Relaxed structures from a DFT study of interstitial C near the interface of Al2O3 on 4H-SiC(0001)

They can include metastable forms and reference structures, such as a clean host or a free molecule. Learned potentials proposed many of the starting structures, and made any amorphous part.

A periodic cell (Al50C76H4O81Si75, charge -1, net moment 1 μB), relaxed in r2SCAN:
286
Lattice="11.0974 0 0 -0.4268 11.0892 0 0.2194 0.2714 24.2736" pbc="T T T"
C 7.283 3.757 0.227
C 4.245 4.444 0.178
C 6.465 6.668 0.227
C 0.413 8.231 0.193
C 8.65 8.912 0.248
C 5.569 9.651 0.185
C 8.117 0.822 0.255
C 5.136 1.532 0.32
C 10.289 3.104 0.27
C 3.41 7.518 0.253
C 2.552 10.492 0.253
C 11.071 0.135 0.382
C 2.167 2.348 0.379
C 1.264 5.258 0.405
C 9.437 5.99 0.435
Si 6.444 0.291 0.83
Si 8.564 2.537 0.835
Si 5.578 3.28 0.841
Si 4.715 6.196 0.756
Si 6.867 8.414 0.798
Si 0.819 9.93 0.849
Si 0.412 1.86 0.909
Si 7.708 5.457 0.902
Si 1.673 7.043 0.856
Si 3.895 9.222 0.874
Si 8.954 10.691 0.918
Si 3.452 1.086 0.967
Si 2.604 4.067 1.006
Si 9.897 7.714 0.97
Si 10.674 4.761 1.077
C 4.709 6.235 2.705
C 6.874 8.449 2.725
C 6.425 0.307 2.755
C 3.439 1.069 2.822
C 0.459 1.825 2.806
C 8.57 2.542 2.765
C 5.573 3.28 2.758
C 7.708 5.484 2.797
C 1.727 6.986 2.775
C 9.857 7.72 2.841
C 3.86 9.215 2.763
C 0.883 9.946 2.766
C 8.971 10.663 2.813
C 2.589 4.034 2.856
C 10.691 4.76 2.908
Si 1.724 0.572 3.417
Si 9.835 1.312 3.413
Si 6.861 2.039 3.379
Si 3.885 2.799 3.434
Si 5.993 5.008 3.387
Si 3.02 5.773 3.411
Si 8.137 7.218 3.407
Si 5.155 7.958 3.353
Si 2.156 8.711 3.399
Si 10.271 9.451 3.423
Si 7.272 10.171 3.403
Si 4.307 10.921 3.414
Si 0.882 3.527 3.474
Si 8.97 4.251 3.451
Si 0.036 6.498 3.462
C 1.737 0.568 5.312
C 9.847 1.313 5.315
C 6.858 2.042 5.292
C 3.88 2.788 5.323
C 8.986 4.261 5.338
C 5.999 5.01 5.294
C 3.023 5.755 5.312
C 0.039 6.488 5.344
C 8.138 7.224 5.308
C 5.153 7.96 5.273
C 2.168 8.702 5.304
C 10.28 9.449 5.317
C 7.28 10.171 5.303
C 4.298 10.917 5.307
C 0.891 3.525 5.351
Si 6.433 0.316 5.922
Si 3.446 1.059 5.928
Si 0.46 1.795 5.942
Si 8.558 2.536 5.937
Si 5.591 3.284 5.925
Si 2.602 4.025 5.942
Si 7.708 5.501 5.933
Si 4.731 6.243 5.926
Si 1.746 6.98 5.946
Si 9.848 7.723 5.935
Si 6.855 8.451 5.927
Si 3.877 9.19 5.923
Si 0.89 9.93 5.934
Si 8.991 10.673 5.926
Si 10.701 4.758 5.954
C 6.433 0.313 7.809
C 3.453 1.06 7.814
C 0.47 1.79 7.827
C 8.56 2.534 7.828
C 5.599 3.287 7.816
C 2.606 4.019 7.832
C 10.707 4.753 7.837
C 7.721 5.503 7.82
C 4.737 6.24 7.822
C 1.749 6.967 7.835
C 9.853 7.721 7.816
C 6.858 8.45 7.82
C 3.88 9.19 7.823
C 0.898 9.92 7.821
C 8.996 10.672 7.814
Si 8.132 0.802 8.443
Si 5.165 1.557 8.429
Si 10.275 3.017 8.441
Si 4.318 4.513 8.449
Si 8.566 8.945 8.449
Si 10.713 11.147 8.441
Si 2.181 2.291 8.45
Si 7.3 3.793 8.466
Si 1.32 5.241 8.467
Si 9.428 6.002 8.455
Si 6.446 6.725 8.467
Si 3.455 7.466 8.461
Si 0.464 8.194 8.458
Si 5.586 9.679 8.467
Si 2.6 10.427 8.453
C 8.119 0.793 10.338
C 5.17 1.567 10.299
C 10.269 3 10.32
C 4.323 4.503 10.348
C 9.449 6.014 10.328
C 8.568 8.948 10.328
C 10.723 11.13 10.327
C 2.192 2.293 10.36
C 7.315 3.808 10.387
C 1.323 5.22 10.376
C 6.456 6.72 10.355
C 3.45 7.46 10.362
C 0.477 8.18 10.354
C 5.583 9.675 10.379
C 2.605 10.435 10.356
Si 0.47 1.776 10.908
Si 8.557 2.514 10.898
Si 5.613 3.278 10.938
Si 8.995 10.665 10.918
Si 6.406 0.32 10.978
Si 3.481 1.074 10.953
Si 2.619 4.014 10.954
Si 10.682 4.738 10.951
Si 7.777 5.556 11.045
Si 4.755 6.235 10.959
Si 1.746 6.936 10.975
Si 9.854 7.734 10.97
Si 6.87 8.438 11.013
Si 3.875 9.184 10.963
Si 0.906 9.899 10.96
H 0.496 1.73 12.384
O 10.571 4.66 12.534
H 4.717 6.205 12.452
O 6.208 0.415 12.617
O 3.622 1.154 12.624
O 8.459 2.433 12.559
O 5.599 3.183 12.612
O 2.777 4.015 12.634
O 1.832 6.89 12.638
O 9.758 7.901 12.626
O 6.916 8.307 12.612
O 3.769 9.279 12.614
O 0.905 9.709 12.608
O 9.084 10.733 12.553
O 7.985 5.725 12.673
Al 4.279 10.865 13.507
Al 3.995 2.866 13.565
Al 8.111 7.427 13.569
Al 6.913 2.3 13.711
Al 9.363 4.085 13.674
Al 2.058 8.505 13.67
Al 10.176 9.427 13.711
Al 9.584 1.039 13.763
Al 2.58 5.416 13.93
O 10.338 2.614 14.161
O 10.484 11.112 14.435
O 7.98 1.007 14.596
O 5.09 1.839 14.613
O 7.731 3.739 14.558
O 8.717 8.883 14.634
O 2.765 10.149 14.603
O 3.945 4.357 14.737
O 2.936 7.084 14.706
O 0.524 8.807 14.788
O 2.042 1.658 14.865
O 1.279 4.549 14.935
Al 1.111 11.013 14.854
O 9.761 5.228 15.045
Al 0.731 2.796 15.062
O 5.249 10.348 15.072
O 7.612 6.802 15.238
Al 7.897 5.102 15.703
Al 6.709 11.146 15.765
Al 0.153 5.509 15.94
Al 3.924 9.564 16.03
Al 8.169 8.343 16.242
Al 4.749 1.406 16.277
Al 4.457 4.401 16.424
Al 2.885 7.157 16.467
O 1.026 6.894 16.572
Al 0.422 8.618 16.638
O 0.64 10.662 16.633
O 11.011 2.381 16.657
O 6.25 4.369 16.716
O 6.421 1.377 16.842
O 4.588 7.952 16.808
O 2.389 8.881 16.846
O 7.416 10.003 16.897
O 3.601 11.067 16.985
O 9.738 8.434 17.134
O 4.091 2.795 17.171
O 8.832 4.968 17.281
O 3.27 5.537 17.253
Al 0.398 0.973 17.569
O 0.344 4.737 17.582
Al 6.872 2.924 17.674
Al 10.045 3.58 17.725
O 7.292 7.376 17.723
Al 2.062 10.49 17.778
O 8.563 2.549 17.988
Al 5.631 7.731 18.238
O 2.017 1.149 18.254
Al 1.87 5.205 18.392
Al 8.529 6.285 18.386
O 0.604 8.904 18.579
Al 3.354 2.197 18.679
Al 7.114 10.275 18.672
O 10.498 0.291 18.874
O 5.541 9.456 18.867
Al 9.94 8.734 18.984
O 2.365 3.621 19.196
O 10.568 2.83 19.286
O 6.119 3.413 19.306
O 9.816 6.976 19.343
Al 9.138 1.549 19.411
O 2.648 10.063 19.353
O 7.419 0.782 19.462
O 4.647 1.161 19.494
O 5.371 6.422 19.544
O 8.213 9.234 19.509
O 1.734 6.454 19.676
Al 4.305 10.423 19.691
O 8.083 5.335 19.788
Al 1.868 8.372 19.769
Al 6.413 5.034 20.003
Al 0.98 2.955 20.131
Al 5.976 2.02 20.481
O 3.542 8.209 20.462
Al 10.703 11.201 20.748
O 10.195 9.388 20.766
O 1.553 1.436 20.882
Al 9.445 6.174 20.943
O 9.652 1.115 21.063
Al 4.449 6.93 21.099
O 0.686 4.25 21.233
Al 8.5 9.074 21.346
O 1.466 8.884 21.449
O 4.565 10.356 21.448
Al 1.469 5.896 21.466
O 4.371 2.595 21.572
O 3.404 5.53 21.625
O 8.24 7.3 21.604
O 7.219 2.398 21.715
O 10.98 6.84 21.736
O 6.389 5.143 21.826
O 5.765 7.933 21.875
Al 3.063 9.343 22.013
O 7.406 10.344 21.986
Al 2.938 1.464 22.066
O 9.245 4.654 22.051
O 0.106 10.764 22.435
Al 7.638 3.904 22.521
Al -0.011 8.697 22.459
Al 5.844 9.678 22.488
Al 8.851 0.724 22.622
Al 3.904 4.086 22.607
Al 6.88 6.778 22.571
Al 10.843 4.212 22.776
O 2.748 10.979 22.992
O 3.519 8.024 23.083
O 9.297 8.987 23.102
O 2.554 2.811 23.17
C 10.786 0.388 23.267
O 1.221 5.277 23.256
H 5.364 1.781 23.498
H 9.733 6.315 23.622

A periodic cell (Al50C76H4O81Si75, charge -1, net moment 1 μB), relaxed in r2SCAN:
286
Lattice="11.0974 0 0 -0.4268 11.0892 0 0.2194 0.2714 24.2736" pbc="T T T"
C 7.999 0.801 0.172
C 10.313 3.029 0.24
C 7.304 3.729 0.228
C 4.278 4.454 0.167
C 6.458 6.615 0.237
C 0.415 8.229 0.208
C 5.59 9.592 0.197
C 5.129 1.525 0.311
C 3.417 7.482 0.281
C 8.582 8.79 0.268
C 2.694 10.42 0.338
C 2.292 2.391 0.408
C 1.268 5.223 0.379
C 9.452 5.952 0.434
Si 6.393 0.263 0.814
Si 8.565 2.474 0.807
Si 5.588 3.264 0.827
Si 4.726 6.165 0.767
Si 6.845 8.335 0.807
Si 8.734 10.594 0.837
Si 0.549 1.881 0.874
Si 7.717 5.424 0.907
Si 1.679 7.011 0.857
Si 3.953 9.159 0.917
Si 0.968 9.909 0.857
Si 3.505 1.068 1.005
Si 2.664 4.089 0.994
Si 9.895 7.683 0.99
Si 10.686 4.709 1.057
C 6.426 0.277 2.745
C 8.577 2.504 2.74
C 4.721 6.208 2.718
C 6.883 8.412 2.73
C 8.997 10.643 2.722
C 3.461 1.042 2.848
C 0.481 1.785 2.768
C 5.584 3.255 2.751
C 2.605 4.014 2.848
C 7.718 5.453 2.798
C 1.731 6.951 2.774
C 9.867 7.685 2.846
C 3.88 9.176 2.794
C 0.895 9.92 2.76
C 10.7 4.721 2.889
Si 1.742 0.544 3.416
Si 9.851 1.283 3.367
Si 6.867 2.009 3.368
Si 3.899 2.777 3.438
Si 8.979 4.215 3.437
Si 6.002 4.978 3.391
Si 3.032 5.747 3.418
Si 8.145 7.185 3.412
Si 5.168 7.923 3.378
Si 2.168 8.677 3.403
Si 10.281 9.426 3.393
Si 7.284 10.143 3.376
Si 4.32 10.887 3.431
Si 0.898 3.496 3.455
Si 0.045 6.461 3.46
C 1.745 0.542 5.307
C 9.856 1.284 5.282
C 6.865 2.016 5.283
C 3.889 2.766 5.324
C 0.9 3.495 5.335
C 8.993 4.231 5.326
C 6.007 4.983 5.296
C 3.032 5.731 5.315
C 0.045 6.458 5.339
C 8.145 7.196 5.308
C 5.164 7.932 5.288
C 2.173 8.675 5.304
C 10.284 9.427 5.292
C 7.296 10.148 5.282
C 4.309 10.889 5.317
Si 6.445 0.29 5.919
Si 3.455 1.036 5.93
Si 0.465 1.769 5.931
Si 8.566 2.506 5.925
Si 5.599 3.258 5.926
Si 2.608 4 5.94
Si 10.708 4.729 5.946
Si 7.715 5.472 5.931
Si 4.739 6.215 5.935
Si 1.752 6.953 5.947
Si 9.854 7.699 5.926
Si 6.866 8.428 5.927
Si 3.884 9.163 5.93
Si 0.893 9.906 5.926
Si 9 10.651 5.913
C 6.439 0.288 7.808
C 3.455 1.037 7.813
C 0.47 1.769 7.816
C 8.563 2.511 7.819
C 5.602 3.263 7.815
C 2.609 3.998 7.827
C 10.711 4.73 7.829
C 7.725 5.479 7.816
C 4.741 6.216 7.829
C 1.754 6.945 7.833
C 9.857 7.702 7.806
C 6.863 8.431 7.82
C 3.882 9.166 7.827
C 0.899 9.897 7.812
C 8.999 10.652 7.802
Si 8.135 0.781 8.443
Si 5.169 1.534 8.43
Si 2.182 2.271 8.445
Si 10.276 2.996 8.437
Si 9.431 5.982 8.447
Si 8.572 8.928 8.446
Si 10.715 11.126 8.433
Si 7.301 3.769 8.466
Si 4.32 4.488 8.454
Si 1.324 5.22 8.463
Si 6.452 6.703 8.469
Si 3.459 7.445 8.468
Si 0.467 8.171 8.451
Si 5.588 9.658 8.473
Si 2.601 10.403 8.451
C 8.116 0.776 10.34
C 5.168 1.546 10.3
C 10.265 2.984 10.317
C 9.449 5.998 10.318
C 0.479 8.158 10.344
C 8.571 8.936 10.326
C 10.722 11.113 10.318
C 2.189 2.278 10.351
C 7.306 3.79 10.387
C 4.319 4.484 10.352
C 1.324 5.205 10.368
C 6.46 6.7 10.36
C 3.453 7.444 10.369
C 5.58 9.655 10.388
C 2.601 10.414 10.351
Si 3.475 1.055 10.942
Si 0.469 1.759 10.901
Si 8.549 2.5 10.897
Si 10.686 4.726 10.941
Si 0.901 9.877 10.949
Si 8.997 10.654 10.921
Si 6.401 0.301 10.988
Si 5.601 3.257 10.959
Si 2.614 3.998 10.956
Si 7.782 5.535 11.045
Si 4.755 6.215 10.963
Si 1.747 6.92 10.978
Si 9.857 7.719 10.966
Si 6.873 8.421 11.013
Si 3.869 9.17 10.982
H 0.5 1.713 12.375
O 10.579 4.672 12.523
H 4.719 6.185 12.457
O 6.193 0.393 12.623
O 3.597 1.131 12.607
O 8.432 2.44 12.554
O 5.563 3.161 12.629
O 2.746 4.01 12.635
O 1.84 6.883 12.642
O 9.769 7.896 12.619
O 6.929 8.288 12.611
O 3.739 9.283 12.635
O 0.884 9.675 12.592
O 9.097 10.742 12.556
O 8.017 5.695 12.677
Al 4.255 10.892 13.529
Al 3.878 2.817 13.613
Al 9.334 4.129 13.646
Al 8.147 7.443 13.566
Al 6.897 2.325 13.713
Al 2.043 8.535 13.681
Al 10.218 9.459 13.701
Al 9.587 1.061 13.762
Al 2.575 5.455 13.917
O 10.325 2.65 14.12
O 10.535 11.165 14.407
O 7.973 1.015 14.59
O 5.03 1.807 14.612
O 7.722 3.757 14.57
O 8.75 8.908 14.621
O 2.735 10.218 14.62
O 3.913 4.367 14.743
O 2.912 7.12 14.723
O 2.112 1.795 14.766
O 0.511 8.821 14.803
O 1.263 4.616 14.912
Al 1.136 11.147 14.918
Al 0.731 2.867 14.993
O 9.755 5.249 15.033
O 5.211 10.362 15.105
O 7.625 6.835 15.233
Al 7.9 5.135 15.708
Al 6.685 11.163 15.758
Al 0.144 5.557 15.932
Al 3.872 9.613 16.071
Al 8.172 8.38 16.22
Al 4.727 1.426 16.295
Al 4.437 4.428 16.424
Al 2.848 7.188 16.487
O 11.072 2.41 16.571
O 0.992 6.938 16.596
Al 0.41 8.662 16.633
O 6.237 4.408 16.7
O 0.66 10.827 16.677
O 6.41 1.422 16.801
O 4.535 7.978 16.837
O 2.337 8.928 16.849
O 7.386 9.989 16.866
O 3.548 11.121 17.037
O 9.731 8.501 17.148
O 4.08 2.821 17.2
O 8.867 5.046 17.28
O 3.245 5.554 17.269
Al 6.886 2.956 17.624
Al 10.092 3.599 17.636
O 0.358 4.763 17.575
Al 0.372 1.119 17.721
O 7.279 7.419 17.725
O 8.599 2.603 17.868
Al 2.002 10.506 17.872
Al 5.602 7.728 18.241
Al 1.868 5.196 18.424
Al 8.587 6.395 18.37
O 1.994 1.169 18.483
O 0.606 9.028 18.618
Al 7.099 10.194 18.643
Al 3.386 2.226 18.732
O 9.938 11.257 18.824
O 5.517 9.43 18.904
O 10.754 2.61 19.041
Al 9.932 8.923 18.992
Al 9.039 1.468 19.183
O 7.407 0.723 19.268
O 6.279 3.449 19.272
O 2.371 3.617 19.263
O 9.832 7.121 19.377
O 2.726 10.026 19.372
O 4.671 1.234 19.56
O 5.345 6.426 19.558
O 8.213 9.237 19.564
O 1.674 6.455 19.682
Al 4.345 10.509 19.725
O 8.122 5.425 19.763
Al 1.814 8.43 19.838
Al 6.45 5.074 19.993
Al 0.995 2.833 20.138
Al 5.866 2.226 20.546
O 3.405 8.136 20.593
Al 10.761 0.278 20.924
O 9.373 1.399 20.882
Al 9.421 6.205 20.915
O 10.166 9.564 20.933
O 1.186 1.303 21.132
Al 4.415 6.901 21.128
O 0.627 4.178 21.188
O 4.664 3.108 21.421
Al 1.482 5.818 21.435
Al 8.469 9.103 21.399
O 1.371 9.061 21.532
O 4.542 10.296 21.463
O 8.251 7.327 21.63
O 3.334 5.554 21.665
O 10.996 6.816 21.735
O 7.197 2.309 21.821
O 6.487 5.173 21.812
O 5.747 7.889 21.884
O 7.303 10.355 21.931
O 9.229 4.659 22.038
Al 3.052 9.31 22.043
Al 8.392 0.941 22.377
Al 7.624 3.921 22.535
Al -0.042 8.499 22.508
Al 5.79 9.623 22.499
Al 3.904 4.091 22.59
Al 6.893 6.773 22.583
O 10.201 0.43 22.698
Al 2.019 1.074 22.728
Al 10.813 4.179 22.749
O 3.52 7.997 23.122
O 9.278 8.942 23.138
O 2.79 10.839 23.096
O 2.668 2.712 23.155
O 1.201 5.215 23.231
H 5.277 1.763 23.491
H 9.717 6.273 23.619
C 10.232 11.276 23.951
C 0.887 0.552 24.243

A periodic cell (Al50C76H4O81Si75, charge -1, net moment 1 μB), relaxed in r2SCAN:
286
Lattice="11.0974 0 0 -0.4268 11.0892 0 0.2194 0.2714 24.2736" pbc="T T T"
C 8.164 0.797 0.114
C 7.298 3.744 0.228
C 4.267 4.46 0.174
C 6.476 6.668 0.231
C 0.408 8.234 0.203
C 8.639 8.913 0.246
C 5.568 9.635 0.19
C 5.159 1.524 0.295
C 2.222 2.35 0.345
C 10.311 3.104 0.278
C 3.417 7.52 0.265
C 2.546 10.464 0.289
C 0.026 0.133 0.425
C 1.272 5.254 0.406
C 9.444 5.986 0.434
Si 6.469 0.275 0.789
Si 8.592 2.523 0.799
Si 5.584 3.279 0.829
Si 4.727 6.197 0.761
Si 6.871 8.409 0.806
Si 0.449 1.875 0.925
Si 7.717 5.453 0.901
Si 1.678 7.04 0.855
Si 3.898 9.213 0.898
Si 0.842 9.9 0.926
Si 8.972 10.684 0.861
Si 3.482 1.074 0.954
Si 2.632 4.073 0.985
Si 9.893 7.713 0.971
Si 10.687 4.76 1.082
C 6.452 0.306 2.723
C 8.584 2.525 2.738
C 5.586 3.275 2.749
C 4.723 6.235 2.71
C 6.886 8.445 2.729
C 3.457 1.063 2.814
C 0.488 1.835 2.815
C 2.605 4.03 2.843
C 7.718 5.477 2.795
C 1.738 6.982 2.777
C 9.863 7.717 2.842
C 3.874 9.21 2.78
C 0.898 9.929 2.812
C 8.995 10.667 2.769
C 10.703 4.758 2.911
Si 1.745 0.57 3.425
Si 9.856 1.309 3.397
Si 6.875 2.035 3.364
Si 3.898 2.795 3.427
Si 8.982 4.242 3.44
Si 6.003 5.002 3.385
Si 3.033 5.768 3.409
Si 8.146 7.211 3.409
Si 5.169 7.955 3.362
Si 2.174 8.699 3.422
Si 10.278 9.446 3.428
Si 7.295 10.17 3.384
Si 4.328 10.919 3.405
Si 0.902 3.532 3.478
Si 0.046 6.496 3.465
C 1.752 0.565 5.316
C 9.86 1.309 5.304
C 6.871 2.038 5.28
C 3.891 2.785 5.318
C 8.996 4.253 5.33
C 6.01 5.005 5.292
C 3.034 5.751 5.311
C 0.049 6.486 5.346
C 8.148 7.218 5.309
C 5.166 7.956 5.278
C 2.182 8.694 5.318
C 10.286 9.446 5.318
C 7.296 10.17 5.289
C 4.316 10.915 5.3
C 0.904 3.525 5.353
Si 6.448 0.313 5.916
Si 3.461 1.057 5.927
Si 0.472 1.793 5.94
Si 8.569 2.53 5.931
Si 5.603 3.279 5.92
Si 2.614 4.023 5.944
Si 7.718 5.494 5.931
Si 4.741 6.238 5.927
Si 9.856 7.719 5.937
Si 6.868 8.45 5.924
Si 3.892 9.188 5.927
Si 0.9 9.926 5.936
Si 9.001 10.672 5.925
Si 10.711 4.755 5.952
Si 1.757 6.973 5.952
C 6.443 0.31 7.804
C 3.463 1.056 7.812
C 0.477 1.788 7.824
C 8.568 2.531 7.823
C 5.608 3.283 7.812
C 2.616 4.017 7.832
C 10.714 4.75 7.836
C 7.73 5.499 7.818
C 4.745 6.237 7.822
C 1.758 6.962 7.84
C 9.861 7.718 7.817
C 6.868 8.449 7.817
C 3.89 9.188 7.825
C 0.905 9.916 7.822
C 9.004 10.67 7.812
Si 8.14 0.8 8.442
Si 5.175 1.554 8.427
Si 2.189 2.288 8.448
Si 10.283 3.014 8.44
Si 4.327 4.509 8.45
Si 8.575 8.943 8.449
Si 10.721 11.144 8.442
Si 7.308 3.788 8.466
Si 1.327 5.237 8.47
Si 9.436 5.998 8.456
Si 6.455 6.723 8.465
Si 3.464 7.464 8.464
Si 0.472 8.19 8.46
Si 5.596 9.679 8.468
Si 2.608 10.424 8.453
C 8.125 0.79 10.336
C 5.175 1.564 10.297
C 10.274 2.998 10.319
C 4.328 4.5 10.349
C 9.454 6.01 10.329
C 8.574 8.946 10.327
C 10.729 11.128 10.327
C 2.196 2.291 10.357
C 7.32 3.804 10.39
C 1.326 5.217 10.378
C 6.462 6.718 10.352
C 3.457 7.459 10.365
C 0.483 8.177 10.356
C 5.589 9.676 10.38
C 2.61 10.432 10.354
Si 3.485 1.07 10.949
Si 0.475 1.774 10.908
Si 8.564 2.509 10.898
Si 5.615 3.274 10.942
Si 9.001 10.662 10.919
Si 6.412 0.32 10.98
Si 2.623 4.011 10.953
Si 10.685 4.734 10.955
Si 7.78 5.554 11.046
Si 4.761 6.233 10.96
Si 1.752 6.934 10.978
Si 9.859 7.732 10.973
Si 6.875 8.437 11.011
Si 3.881 9.185 10.969
Si 0.911 9.896 10.963
H 0.499 1.733 12.385
O 10.564 4.652 12.538
H 4.728 6.202 12.452
O 6.213 0.429 12.62
O 3.616 1.151 12.617
O 8.469 2.418 12.557
O 5.593 3.173 12.616
O 2.773 4.011 12.633
O 1.835 6.888 12.641
O 9.759 7.898 12.627
O 6.916 8.309 12.609
O 3.772 9.287 12.618
O 0.91 9.708 12.61
O 9.086 10.728 12.553
O 7.981 5.728 12.672
Al 4.276 10.878 13.522
Al 3.981 2.854 13.568
Al 8.105 7.425 13.57
Al 6.913 2.278 13.697
Al 9.364 4.076 13.687
Al 2.059 8.505 13.676
Al 10.17 9.422 13.716
Al 9.581 1.034 13.767
Al 2.574 5.413 13.933
O 10.336 2.607 14.18
O 10.479 11.107 14.439
O 7.726 3.725 14.545
O 7.975 0.996 14.595
O 5.056 1.805 14.613
O 8.712 8.875 14.636
O 2.759 10.146 14.61
O 3.926 4.343 14.739
O 2.931 7.08 14.713
O 0.52 8.805 14.79
O 2.04 1.652 14.861
O 1.267 4.55 14.935
Al 1.106 11.006 14.857
Al 0.734 2.793 15.074
O 9.742 5.225 15.059
O 5.245 10.327 15.067
O 7.593 6.8 15.234
Al 7.855 5.095 15.692
Al 6.693 11.14 15.763
Al 0.141 5.513 15.935
Al 3.921 9.56 16.038
Al 8.15 8.337 16.243
Al 4.727 1.415 16.294
Al 4.435 4.395 16.428
Al 2.877 7.156 16.476
O 1.017 6.892 16.575
Al 0.412 8.618 16.643
O 0.629 10.653 16.638
O 11.04 2.382 16.678
O 6.229 4.359 16.659
O 6.405 1.373 16.828
O 4.576 7.95 16.823
O 2.379 8.88 16.855
O 7.394 9.991 16.894
O 3.601 11.063 16.995
O 9.722 8.427 17.128
O 4.071 2.799 17.196
O 8.764 4.931 17.288
O 3.246 5.53 17.257
Al 0.394 0.958 17.573
Al 6.917 2.928 17.608
O 0.301 4.746 17.578
Al 10.02 3.572 17.707
O 7.268 7.37 17.729
Al 2.062 10.491 17.785
O 8.591 2.474 17.887
O 2.012 1.144 18.251
Al 5.611 7.743 18.261
Al 1.832 5.21 18.388
Al 8.492 6.262 18.388
O 0.58 8.902 18.582
Al 3.322 2.21 18.712
Al 7.095 10.276 18.667
O 10.47 0.328 18.892
O 5.513 9.478 18.89
Al 9.917 8.698 18.979
O 6.258 3.422 19.229
O 2.297 3.616 19.19
O 10.466 2.887 19.327
O 9.803 6.947 19.325
Al 9.118 1.555 19.394
O 2.63 10.074 19.366
O 7.451 0.775 19.454
O 4.624 1.212 19.548
O 8.194 9.225 19.496
O 5.345 6.406 19.551
O 1.698 6.454 19.671
Al 4.28 10.47 19.73
O 8.056 5.351 19.811
Al 1.846 8.372 19.768
Al 6.382 5.016 20.028
Al 0.909 2.964 20.122
Al 5.888 2.175 20.478
O 3.511 8.207 20.456
Al 10.59 11.186 20.733
O 1.362 1.39 20.818
O 10.16 9.368 20.753
Al 9.418 6.169 20.935
O 9.569 1.088 21.137
Al 4.42 6.934 21.085
O 0.685 4.244 21.253
Al 8.454 9.097 21.337
O 4.733 3.141 21.391
Al 1.455 5.907 21.471
O 1.43 8.838 21.461
O 4.504 10.333 21.479
O 8.244 7.324 21.604
O 3.345 5.616 21.671
O 10.944 6.825 21.748
O 7.259 2.316 21.761
O 6.467 5.171 21.85
O 5.751 7.894 21.861
O 7.258 10.328 21.917
Al 3.017 9.336 22.015
O 9.24 4.635 22.052
Al 8.282 0.904 22.351
O -0.062 10.699 22.415
Al 2.087 1.246 22.456
Al 7.634 3.93 22.536
Al -0.062 8.685 22.457
Al 5.743 9.602 22.5
Al 3.955 4.144 22.56
Al 6.895 6.787 22.573
Al 10.838 4.218 22.783
O 2.654 10.883 23.041
O 2.709 2.79 23.104
O 3.566 8.078 23.105
O 9.238 9.036 23.093
C 0.504 0.672 23.303
O 1.206 5.278 23.266
H 5.307 1.79 23.473
H 9.744 6.311 23.62
